At the transition-state theory on r2SCAN+rVV10 level, the reaction Si-CH3 + CH3OH → Si-OCH3 + CH4 of one molecule with one Si-CH3 bond in organosilicate glass (SiCOH) with CH3/Si = 1/3 (Si30C10O55H30 model) (single typical site: bond length 1.84 Å, Si under attack with 3 O and 1 C neighbors, departing C with 3 H and 1 Si neighbors and angles to the bond of 109°, 111° and 112°) (remark: not checked against measurements; the glass is a bond-switching model; may be several orders of magnitude too high; no tunnelling or back reaction) shows a log10 rate coefficient (s⁻¹, molecule already at the bond, 25 °C) of -18.2 and a log10 of the reaction rate per bond in s⁻¹ at 25 °C, in equilibrium with the gas at 1 bar of -21.0.

According to r2SCAN+rVV10 + harmonic transition-state theory on rescaled rev-vdW-DF2 geometries and vibrations, out-diffusion of boron at the (110) face of copper (B areal density 1.8 nm⁻², from the energetically preferred site 2.15–4.3 Å below the surface to that in the top 2.15 Å) (remark: not checked against measurements) has a log10 of the rate coefficient in 1/s at 200 °C of 8.7, a log10 of the rate coefficient in 1/s at 300 °C of 9.5 and a log10 of the rate coefficient in 1/s at 400 °C of 10.1.

According to RPBE + harmonic transition-state theory on rescaled rev-vdW-DF2 geometries and vibrations, out-diffusion of hydrogen at the (100) face of tungsten (hydrogen coverage 1.2 nm⁻², from the most favorable site 2.15–4.3 Å beneath the surface to the most favorable one at most 2.15 Å beneath it, neglecting quantum tunneling) (remark: the same calculation in rev-vdW-DF2 missed its lab check) has a log10 of the rate coefficient in 1/s at 200 °C of 10.0, a log10 of the rate coefficient in 1/s at 300 °C of 10.6 and a log10 of the rate coefficient in 1/s at 400 °C of 11.0.

At the transition-state theory on r2SCAN+rVV10 level, the reaction Si-C + CH3OH → Si-OCH3 + H-C of one molecule with one Si-C bond in amorphous organosilica (SiCOH) with a quarter of its siloxane linkages replaced by Si-CH2-Si (represented by Si32C16O48H32) (single typical site: bond length 1.88 Å, Si under attack with 2 O and 2 C neighbors, departing C with 2 H and 2 Si neighbors and angles to the bond of 107°, 108° and 118°) (remark: not checked against measurements; the glass is a bond-switching model; may be several orders of magnitude too high; no tunnelling or back reaction) shows a log10 rate coefficient (s⁻¹, molecule already at the bond, 25 °C) of -28.0 and a log10 of the reaction rate per bond in s⁻¹ at 25 °C, in equilibrium with the gas at 1 bar of -28.0.

At the transition-state theory on r2SCAN+rVV10 level, the reaction Hf-O + H2 → Hf-H + H-O of one molecule with one Hf-O bond in amorphous-phase Hf2Si2O5N2 (one bond chosen for a low-lying TS, d(Hf–O) = 2.21 Å, ∠Hf–O–Hf = 99° and 137° from this bond, 6 O on the attacked Hf, 3 Hf on the leaving O) (remark: not checked against measurements; a learned potential made the glass; other bonds change too; may be several orders of magnitude too high; the search is unsure in glasses with a metal; the attacked bond doesn't fully break; a higher saddle may lie on the way; no tunnelling or back reaction) shows a log10 rate coefficient (s⁻¹, molecule already at the bond, 25 °C) of -3.0 and a log10 of the reaction rate per bond in s⁻¹ at 25 °C, in equilibrium with the gas at 1 bar of -5.9.

At the transition-state theory on r2SCAN+rVV10 level, the reaction S-S + HBr → S-Br + H-S of one molecule with one S-S bond in amorphous-phase GeS2 (typical single bond, r = 2.06 Å, attacked S (1 S, 1 Ge), leaving S (1 S, 1 Ge, 102° to the bond)) (remark: not checked against measurements; a learned potential made the glass; may be several orders of magnitude too high; the highest of 2 saddles; rough, as the saddle's unstable mode wasn't resolved; a higher saddle may lie on the way; no tunnelling or back reaction) shows a log10 rate coefficient (s⁻¹, molecule already at the bond, 25 °C) of -16.4 and a log10 of the reaction rate per bond in s⁻¹ at 25 °C, in equilibrium with the gas at 1 bar of -16.4.

According to transition-state theory on r2SCAN+rVV10, the reaction Si-H + HCl → Si-Cl + H2 of one molecule with one Si-H bond in silicon-rich amorphous SiN:H network in which H makes up 13% of the atoms (Si52N56H16 cell) (1.48 Å bond taken as typical, attacked Si (1 H, 2 N, 1 Si), leaving H (1 Si)) (remark: not checked against measurements; the glass is a bond-switching model; may be several orders of magnitude too high; the highest of 2 saddles; a higher saddle may lie on the way; no tunnelling or back reaction) has a log10 rate coefficient (s⁻¹, molecule already at the bond, 25 °C) of -3.2 and a log10 of the reaction rate per bond in s⁻¹ at 25 °C, in equilibrium with the gas at 1 bar of -19.3.

At the transition-state theory on r2SCAN+rVV10 level, the reaction Si-N + HBr → Si-Br + H-N of one molecule with one Si-N bond in amorphous Si4O5N2 (at one 1.62 Å bond picked for a low transition state, with the attacked Si bonded to 4 N, and the leaving N to 2 Si at an angle of 142° to the bond) (remark: not checked against measurements; a learned potential made the glass; may be several orders of magnitude too high; the highest of 2 saddles; the attacked bond doesn't fully break; no tunnelling or back reaction) shows a log10 rate coefficient (s⁻¹, molecule already at the bond, 25 °C) of 8.2 and a log10 of the reaction rate per bond in s⁻¹ at 25 °C, in equilibrium with the gas at 1 bar of 7.8.

According to rev-vdW-DF2 + harmonic transition-state theory, F out-diffusion at the Al-terminated θ-CuAl2(001) surface (F overlayer of areal density 9.6 nm⁻² (7 atoms per cell), most weakly held atom rising from its optimal site 2.15 to 5 Å beneath the surface to its optimal site no more than 2.15 Å beneath it, remainder left adsorbed) (remark: not checked against measurements; the layer reconstructs the surface, and other reconstructions may be lower; a whole plane shifted sideways, so it may depend on the slab's size; the saddle leads to a state with a displaced host atom) has a log10 of the rate coefficient in 1/s at 200 °C of 8.2, a log10 of the rate coefficient in 1/s at 300 °C of 9.0 and a log10 of the rate coefficient in 1/s at 400 °C of 9.5.

At the transition-state theory on r2SCAN+rVV10 level, the reaction Zn-O + NH3 → Zn-NH2 + H-O of one molecule with one Zn-O bond in amorphous-phase ZnSnO3 (one reaction site selected for a low transition state, bond length 2.01 Å, 4 O on the attacked Zn, 2 Sn and 1 Zn on the leaving O, angles to that bond at O of 98° and 132°) (remark: not checked against measurements; a learned potential made the glass; other bonds change too; may be several orders of magnitude too high; the search is unsure in glasses with a metal; rough, as the saddle's unstable mode wasn't resolved; a higher saddle may lie on the way; no tunnelling or back reaction) shows a log10 rate coefficient (s⁻¹, molecule already at the bond, 25 °C) of 3.9.

At the r2SCAN+rVV10 + harmonic transition-state theory on rescaled rev-vdW-DF2 geometries and vibrations level, inward diffusion of P at the TiN(100) surface (1.4 P atoms/nm², from its most stable site on the surface to that 2.15 to 4.3 Å deep) (remark: not checked against measurements; the saddle leads to a state with a displaced host atom) shows a log10 of the rate coefficient in 1/s at 200 °C of -92.0, a log10 of the rate coefficient in 1/s at 300 °C of -73.9 and a log10 of the rate coefficient in 1/s at 400 °C of -61.1.

At the r2SCAN+rVV10 + harmonic transition-state theory on rescaled rev-vdW-DF2 geometries and vibrations level, inward diffusive transport of O at the mixed Ni–Si termination of NiSi(010) (lattice parameters ordered b < a < c, most weakly bound atom from the O adlayer of 5.2 atoms nm⁻² (3 per cell), remaining adatoms untouched on the surface, moving from its lowest-energy surface site down to its lowest-energy site at 0–2.15 Å depth) (remark: not checked against measurements; a lower route may have been missed) shows a log10 of the rate coefficient in 1/s at 200 °C of -12.5, a log10 of the rate coefficient in 1/s at 300 °C of -8.0 and a log10 of the rate coefficient in 1/s at 400 °C of -4.9.

At the transition-state theory on r2SCAN+rVV10 level, the reaction Si-Si + CH3OH → Si-OCH3 + H-Si of one molecule with one Si-Si bond in hydrogenated amorphous silicon carbide (a-SiC:H, 42 at.% H, Si40C44H60 cell) (one 2.4 Å Si–Si bond selected for low transition-state and low product energies, attacked Si with 3 C and 1 Si neighbours, leaving Si with 3 C and 1 Si neighbours at 96°, 101° and 118° to the bond) (remark: not checked against measurements; the glass is a bond-switching model; may be several orders of magnitude too high; no tunnelling or back reaction) shows a log10 rate coefficient (s⁻¹, molecule already at the bond, 25 °C) of -13.8 and a log10 of the reaction rate per bond in s⁻¹ at 25 °C, in equilibrium with the gas at 1 bar of -14.6.

According to transition-state theory on r2SCAN+rVV10, the reaction La-O + H2 → La-H + H-O of one molecule with one La-O bond in amorphous-phase La2Si2O7 (attack at La in 8-fold O coordination, breaking a typical 2.64 Å bond to O, which has 1 Si and 3 La nearest neighbors and bond angles of 94°, 98° and 113° with that bond) (remark: not checked against measurements; a learned potential made the glass; other bonds change too; may be several orders of magnitude too high; the search is unsure in glasses with a metal; the attacked bond doesn't fully break; no tunnelling or back reaction) has a log10 rate coefficient (s⁻¹, molecule already at the bond, 25 °C) of -22.0 and a log10 of the reaction rate per bond in s⁻¹ at 25 °C, in equilibrium with the gas at 1 bar of -30.3.

At the BEEF-vdW + harmonic transition-state theory on rescaled rev-vdW-DF2 geometries and vibrations level, N out-diffusion at Sc-terminated ScSi(010) (b > a > c, N adlayer at 10.3 atoms nm⁻², 6 per cell, its weakest-bound atom from the most stable site 2.15–4.3 Å deep to the most stable site no deeper than 2.15 Å, other adatoms left on the surface) (remark: not checked against measurements; a host atom moved far off its site) shows a log10 of the rate coefficient in 1/s at 200 °C of -0.1, a log10 of the rate coefficient in 1/s at 300 °C of 2.1 and a log10 of the rate coefficient in 1/s at 400 °C of 3.7.

According to RPBE + harmonic transition-state theory on rescaled rev-vdW-DF2 geometries and vibrations, inward diffusive transport of F at the mixed Si–Ti termination of TiSi(210) (axes b < c < a, 1.0 F atoms/nm², from its most stable site up to 2.15 Å deep to that 2.15 to 4.3 Å deep) (remark: not checked against measurements; a host atom moved far off its site; the saddle leads to a state with a displaced host atom) has a log10 of the rate coefficient in 1/s at 200 °C of 1.3, a log10 of the rate coefficient in 1/s at 300 °C of 3.3 and a log10 of the rate coefficient in 1/s at 400 °C of 4.7.

According to BEEF-vdW + harmonic transition-state theory on rescaled rev-vdW-DF2 geometries and vibrations, inward diffusion of B at the ferromagnetic Ni(100) surface (1.8 B atoms/nm², from its most stable site on the surface to that up to 2.15 Å deep) (remark: not checked against measurements) has a log10 of the rate coefficient in 1/s at 200 °C of 4.5, a log10 of the rate coefficient in 1/s at 300 °C of 6.0 and a log10 of the rate coefficient in 1/s at 400 °C of 7.1.

According to transition-state theory on r2SCAN+rVV10, the reaction Nb-O + NH3 → Nb-NH2 + H-O of one molecule with one Nb-O bond in amorphous-phase Nb2O5 (single typical site: bond length 2.01 Å, Nb under attack with 5 O neighbors, departing O with 3 Nb neighbors and angles to the bond of 105° and 124°) (remark: not checked against measurements; a learned potential made the glass; other bonds change too; may be several orders of magnitude too high; the search is unsure in glasses with a metal; includes the molecule's move from another atom, where it may react more easily; rough, as the saddle's unstable mode wasn't resolved; no tunnelling or back reaction) has a log10 rate coefficient (s⁻¹, molecule already at the bond, 25 °C) of -16.7.

According to rev-vdW-DF2 + harmonic transition-state theory, inward migration of atomic fluorine at the (100) surface of molybdenum (from the most stable adsorbed state of F to its most stable absorbed state at depth ≤ 2.15 Å, at 1.3 atoms/nm²) (remark: not checked against measurements) has a log10 of the rate coefficient in 1/s at 200 °C of -47.2, a log10 of the rate coefficient in 1/s at 300 °C of -36.9 and a log10 of the rate coefficient in 1/s at 400 °C of -29.6.

According to transition-state theory on r2SCAN+rVV10, the reaction Ga-O + NH3 → Ga-NH2 + H-O of one molecule with one Ga-O bond in amorphous-phase InGaZnO4 (at one typical 1.84 Å bond of the attacked GaO4 unit, leaving O shared by 2 Ga and 1 Zn, its other bonds at 111° and 113° to this one) (remark: not checked against measurements; a learned potential made the glass; other bonds change too; the search is unsure in glasses with a metal; includes the molecule's move from another atom, where it may react more easily; the attacked bond doesn't fully break; no tunnelling or back reaction) has a log10 rate coefficient (s⁻¹, molecule already at the bond, 400 °C) of 2.4 and a log10 rate coefficient (s⁻¹, molecule already at the bond, 900 °C) of 7.1.

At the BEEF-vdW + harmonic transition-state theory on rescaled rev-vdW-DF2 geometries and vibrations level, outward O diffusion at the mixed Si/Ti-terminated (131) surface of C54-TiSi2 (axes a < b < c, the most weakly bound atom of an adsorbed layer of 5.4 O atoms/nm² (4 per cell), with the others left on the surface, from its most stable site up to 2.15 Å deep to that on the surface) (remark: not checked against measurements; metastable, as a structure with another adatom moved lies lower; a lower route may have been missed; the saddle leads to a state with another adatom moved) shows a log10 of the rate coefficient in 1/s at 200 °C of 12.5, a log10 of the rate coefficient in 1/s at 300 °C of 12.5 and a log10 of the rate coefficient in 1/s at 400 °C of 12.6.

At the r2SCAN+rVV10 + harmonic transition-state theory on rescaled rev-vdW-DF2 geometries and vibrations level, outward diffusion of N at the Al-terminated Al3Ta(110) surface (the most weakly bound atom of an adsorbed layer of 4.3 N atoms/nm² (3 per cell), with the others left on the surface, from its most stable site 2.15 to 5 Å deep to that up to 2.15 Å deep) (remark: not checked against measurements) shows a log10 of the rate coefficient in 1/s at 200 °C of 4.3, a log10 of the rate coefficient in 1/s at 300 °C of 5.8 and a log10 of the rate coefficient in 1/s at 400 °C of 6.8.

According to transition-state theory on r2SCAN+rVV10, the reaction Si-N + HCl → Si-Cl + H-N of one molecule with one Si-N bond in hydrogenated amorphous silicon carbon nitride (SiCN:H) with 21 at.% H (model composition Si46N32C26H28) (for a single 1.79 Å bond selected for a low-lying final state, target Si attached to 1 H and 3 N, leaving N 3-fold coordinated by Si at 89° and 120° to the bond) (remark: not checked against measurements; the glass is a bond-switching model; this glass's gap and easiest reactions may be those of defects; the highest of 2 saddles; no tunnelling or back reaction) has a log10 rate coefficient (s⁻¹, molecule already at the bond, 400 °C) of 3.3, a log10 of the reaction rate per bond in s⁻¹ at 400 °C, in equilibrium with the gas at 1 bar of 0.3, a log10 rate coefficient (s⁻¹, molecule already at the bond, 900 °C) of 7.2 and a log10 of the reaction rate per bond in s⁻¹ at 900 °C, in equilibrium with the gas at 1 bar of 2.6.

According to RPBE + harmonic transition-state theory on rescaled rev-vdW-DF2 geometries and vibrations, outward diffusion of F at the Al-terminated NiAl(100) surface (1.5 F atoms/nm², from its most stable site up to 2.15 Å deep to that on the surface) (remark: not checked against measurements) has a log10 of the rate coefficient in 1/s at 200 °C of 6.9, a log10 of the rate coefficient in 1/s at 300 °C of 7.9 and a log10 of the rate coefficient in 1/s at 400 °C of 8.7.

According to rev-vdW-DF2 + harmonic transition-state theory, outward diffusion of fluorine at the Si-terminated hexagonal MoSi2(10-11) surface (F overlayer of areal density 9.8 nm⁻² (7 atoms per cell), most weakly held atom rising from its optimal site 2.15 to 4.3 Å beneath the surface to its optimal site no more than 2.15 Å beneath it, remainder left adsorbed) (remark: not checked against measurements; metastable, as a structure with a displaced host atom lies lower) has a log10 of the rate coefficient in 1/s at 200 °C of 7.4, a log10 of the rate coefficient in 1/s at 300 °C of 8.3 and a log10 of the rate coefficient in 1/s at 400 °C of 9.0.

According to r2SCAN+rVV10 + harmonic transition-state theory on rescaled rev-vdW-DF2 geometries and vibrations, out-diffusion of B at the δ-Ni2Si(100) surface terminated by Ni (b < a < c, 1.9×10¹⁴ B atoms/cm², outward from the best site 2.15 to 4.3 Å down to the best site in the top 2.15 Å) (remark: not checked against measurements; a host atom moved far off its site; metastable, as a structure with a displaced host atom lies lower; a whole plane shifted sideways, so it may depend on the slab's size) has a log10 of the rate coefficient in 1/s at 200 °C of 6.4, a log10 of the rate coefficient in 1/s at 300 °C of 7.5 and a log10 of the rate coefficient in 1/s at 400 °C of 8.3.

According to RPBE + harmonic transition-state theory on rescaled rev-vdW-DF2 geometries and vibrations, inward diffusion of O at the N-terminated ε-TaN(10-11) surface (the most weakly bound atom of an adsorbed layer of 4.8 O atoms/nm² (4 per cell), with the others left on the surface, from its most stable site up to 2.15 Å deep to that 2.15 to 4.3 Å deep) (remark: not checked against measurements; metastable, as a structure with another adatom moved lies lower; the saddle leads to a state with a displaced host atom) has a log10 of the rate coefficient in 1/s at 200 °C of -14.3, a log10 of the rate coefficient in 1/s at 300 °C of -9.5 and a log10 of the rate coefficient in 1/s at 400 °C of -6.1.

According to transition-state theory on r2SCAN+rVV10, the reaction W-O + HBr → W-Br + H-O of one molecule with one W-O bond in amorphous WO3 (at one 1.69 Å bond picked as typical, with the attacked W bonded to 5 O, and the leaving O to 1 W) (remark: not checked against measurements; a learned potential made the glass; its cells are open ones, with large voids; the search is unsure in glasses with a metal; the attacked bond doesn't fully break; no tunnelling or back reaction) has a log10 rate coefficient (s⁻¹, molecule already at the bond, 400 °C) of 3.7, a log10 of the reaction rate per bond in s⁻¹ at 400 °C, in equilibrium with the gas at 1 bar of 0.3, a log10 rate coefficient (s⁻¹, molecule already at the bond, 900 °C) of 6.9 and a log10 of the reaction rate per bond in s⁻¹ at 900 °C, in equilibrium with the gas at 1 bar of 2.4.

According to rev-vdW-DF2 + harmonic transition-state theory, inward migration of atomic oxygen at the (10-10) surface of ruthenium (most weakly bound atom of a 10.1 atoms/nm² O adlayer (7 per cell), the rest remaining adsorbed, from its most stable subsurface site within 2.15 Å of the surface to its most stable site at a depth of 2.15–4.3 Å) (remark: not checked against measurements; the saddle leads to a state with another adatom moved) has a log10 of the rate coefficient in 1/s at 200 °C of -8.3, a log10 of the rate coefficient in 1/s at 300 °C of -4.6 and a log10 of the rate coefficient in 1/s at 400 °C of -1.9.

At the transition-state theory on r2SCAN+rVV10 level, the reaction Al-O + NH3 → Al-NH2 + H-O of one molecule with one Al-O bond in amorphous-phase LaAlO3 (at one typical 1.76 Å bond of the attacked AlO4 unit, leaving O shared by 2 Al and 1 La, its other bonds at 120° and 134° to this one) (remark: not checked against measurements; a learned potential made the glass; other bonds change too; the search is unsure in glasses with a metal; the attacked bond doesn't fully break; no tunnelling or back reaction) shows a log10 rate coefficient (s⁻¹, molecule already at the bond, 400 °C) of 12.7, a log10 of the reaction rate per bond in s⁻¹ at 400 °C, in equilibrium with the gas at 1 bar of -10.0, a log10 rate coefficient (s⁻¹, molecule already at the bond, 900 °C) of 13.0 and a log10 of the reaction rate per bond in s⁻¹ at 900 °C, in equilibrium with the gas at 1 bar of -3.7.

At the RPBE + harmonic transition-state theory on rescaled rev-vdW-DF2 geometries and vibrations level, O out-diffusion at Si-terminated ZrSi2(021) (b > a > c, O adlayer at 9.8 atoms nm⁻², 6 per cell, its weakest-bound atom from the most stable site 2.58–5.16 Å deep to the most stable site no deeper than 2.58 Å, other adatoms left on the surface) (remark: not checked against measurements) shows a log10 of the rate coefficient in 1/s at 200 °C of 2.2, a log10 of the rate coefficient in 1/s at 300 °C of 4.1 and a log10 of the rate coefficient in 1/s at 400 °C of 5.4.

At the r2SCAN+rVV10 + harmonic transition-state theory on rescaled rev-vdW-DF2 geometries and vibrations level, inward diffusion of F at the Rh(100) surface (1.7 F atoms/nm², from its most stable site on the surface to that 2.15 to 4.3 Å deep) (remark: not checked against measurements; the saddle leads to a state with a displaced host atom) shows a log10 of the rate coefficient in 1/s at 200 °C of -45.7, a log10 of the rate coefficient in 1/s at 300 °C of -35.6 and a log10 of the rate coefficient in 1/s at 400 °C of -28.5.